r2SCAN on r2SCAN+rVV10 geometries run on bare monoclinic ZrO2(-111), Cl atom (bonded to Zr of the surface) of reacted Si2Cl6 (split into Cl4Si2 (on O and Zr) and 2 × Cl (on Zr)), coverage 0.75 per nm² (remark: other products may be lower) finished: Bader atomic charge q(Cl) in the electronic ground state = -0.72 e, atoms-in-molecules (AIM) charge on Cl with the core vacancy present and its charge counted = 0.02 e, change in adsorbate Bader electron population from the ground state to the core-hole state (overestimates electron transfer) = 0.21
transition-state theory on optB88-vdW//r2SCAN+rVV10 run on amorphous Al2O3 with 7.2 OH per nm², MoO2Cl2 adsorbed on a full inhibitor layer of butyltrihydroxysilane (bound by Si(nBu)(OH)3 + OH* → SiC4H11O3* + H2O; 3.6 per nm²), 1.11 nm² cell, gas at 10 Pa (remark: not checked against measurements; one patch of a glass that a learned potential made; the slab has a lower form; with estimated vibrations) finished: log10 of the equilibrium fractional coverage of the molecular (non-dissociated) precursor state at 400 °C, ignoring its reactions = -7.9
HSE06 ΔSCF on r2SCAN+rVV10 geometries run on SiO2 (amorphous, Si-CH3 coverage 4.1 nm⁻²), surface Si atom (bonded to 3 O, and to F of the adsorbate; 1.2 Å below the adsorbate-free surface's top heavy atom) beside reacted hexafluorobutadiene (split into C5H3F5 (with CH3 from the slab, with no bond to the surface) and F (on Si)), coverage = 0.69/nm2 (remark: its lab check passed, but had no case like this; one small patch, and a learned potential made the glass; other products may be lower) finished: Si 2p3/2 core ionization energy (relative to the vacuum level of the surface with no adsorbate, calibrated using one experimental peak) = 108.76 eV, ΔE_B(Si 2p3/2) relative to the substrate line = 0.65 eV
HSE06 ΔSCF on r2SCAN geometries run on amorphous form of InGaZnO4, O atom (neighbours Ga at 1.84 Å (which has 4 O), Ga at 2.09 Å (5 O), Zn at 2.25 Å (5 O), In at 2.25 Å (6 O)), pristine structure from quench run 1 (remark: not checked against measurements; a learned potential made the glass) finished: O 1s binding energy relative to the average for oxygen in the defect-free film = -0.22 eV
optB88-vdW//rev-vdW-DF2 run on CH3C(C)CH3(ads) → CH3C(C)CH2(ads) + H(ads) on the Ru(0001) surface (remark: not checked against measurements) finished: ΔE_rxn (species adsorbed separately) = -0.12 eV
PBEsol (partly with r2SCAN force constants) + T-matrix run on 4H-silicon carbide, Zn atom occupying a Si lattice site (Zn_Si), 4H, hexagonal Si site, charge state -2 (remark: not checked against measurements; the defect's scattering is probably a little low; a weak resonance can come from the cell's size; from a small supercell, whose images affect the defect strongly) finished: frequency of resonant phonon scattering = 5.2 THz
PBEsol ΔSCF on r2SCAN geometries run on beta-silicon nitride [P6_3/m], As atom occupying a Si lattice site (As_Si), charge -3, atom: As with 2 N at 1.94 to 1.95 Å and 1 Si at 2.39 Å, part of the defect (remark: such values missed their lab check) finished: As 3d XPS chemical shift vs. As on the Si site (q = +1) = -5.66 eV
transition-state theory on rev-vdW-DF2//r2SCAN+rVV10 run on pristine wurtzite ZnO(10-10), reaction HfCl4 → HfCl3* + Cl* (dissociative adsorption), surface cell area 1.34 nm² (remark: r2SCAN+rVV10 missed its lab check on barriers) finished: log₁₀ of the first-order rate constant for reaction from the adsorbed state, in s⁻¹, at 100 °C = 8.1, log₁₀ of the first-order rate constant for reaction from the adsorbed state, in s⁻¹, at 200 °C = 9.1, log₁₀ of the first-order rate constant for reaction from the adsorbed state, in s⁻¹, at 300 °C = 9.8, log₁₀ of the first-order rate constant for reaction from the adsorbed state, in s⁻¹, at 400 °C = 10.3